gas-phase reaction Hf(CH3)2Cp2 + SiF(OH)(OSiH3)2 → Hf(OSiF(OSiH3)2)(CH3)2Cp + CpH, second reactant: a molecular model of a silanol beside a fluoride; surface modeled: silica by ωB97X-D3(BJ) → reaction entropy change ΔS at 298 K and a pressure of 1 bar 3.3 J/(mol K), reaction zero-point energy change ΔE_ZPE -7.0 kJ/mol
the gas-phase protolysis Al(CH3)3 + CH3CH(CH3)OH → Al(CH3CH(CH3)O)(CH3)2 + CH4 by ωB97X-D3(BJ) → reaction entropy change ΔS at 298 K and a pressure of 1 bar -24.2 J/(mol K), reaction zero-point energy change ΔE_ZPE 1.0 kJ/mol
gas-phase reaction MoOF4 + Si(OOH)(OSiH3)3 → MoO(OOSi(OSiH3)3)F3 + HF, second reactant: a molecular model of a hydroperoxide; surface modeled: silica by ωB97X-D3(BJ) (remark: the new group bends back onto the metal, which a surface may not allow) → reaction entropy change ΔS at 298 K and a pressure of 1 bar -62.4 J/(mol K), reaction zero-point energy change ΔE_ZPE -4.3 kJ/mol
gas-phase reaction H2O + cyclo[OSiH2OSiH2OSiH2OSiH2] → HOSiH2OSiH2OSiH2OSiH2OH, second reactant: a molecular model of a siloxane ring of four Si; surface modeled: silica by ωB97X-D3(BJ) → reaction entropy change ΔS at 298 K and a pressure of 1 bar -128.1 J/(mol K), reaction zero-point energy change ΔE_ZPE 8.9 kJ/mol
the gas-phase reaction CH3CH2OH + cyclo[OSiH2OSiH2OSiH2OSiH2] → CH3CH2OSiH2OSiH2OSiH2OSiH2OH, second reactant: a molecular model of a siloxane ring of four Si; surface modeled: silica by ωB97X-D3(BJ) → reaction entropy change ΔS at 298 K and a pressure of 1 bar -154.9 J/(mol K), reaction zero-point energy change ΔE_ZPE 4.8 kJ/mol
formation of OsO3(NH2)(OH) from OsO4 and NH3 via gas-phase addition by ωB97X-D3(BJ) → reaction entropy change ΔS at 298 K and a pressure of 1 bar -123.7 J/(mol K), reaction zero-point energy change ΔE_ZPE 8.3 kJ/mol
gas-phase reaction Si(CH3)3(N(CH3)2) + SiCl(OSiH3)3 → SiCl(CH3)3 + Si(OSiH3)3(N(CH3)2), second reactant: a molecular model of a chloride; surface modeled: silica by ωB97X-D3(BJ) → reaction entropy change ΔS at 298 K and a pressure of 1 bar -19.8 J/(mol K), reaction zero-point energy change ΔE_ZPE 1.7 kJ/mol
gas-phase ligand exchange Rh(cod)Cp + AlH3 → RhH(cod) + AlH2Cp, cod: 1,5-cyclooctadiene by ωB97X-D3(BJ) → reaction entropy change ΔS at 298 K and a pressure of 1 bar 44.4 J/(mol K), reaction zero-point energy change ΔE_ZPE 3.9 kJ/mol